Simulation summary

Task: estimate the r²SCAN result for VNb3 in Cmcm, orthorhombic (-1% uniaxial deformation along [001]).
Answer: V/N 17 Å³/atom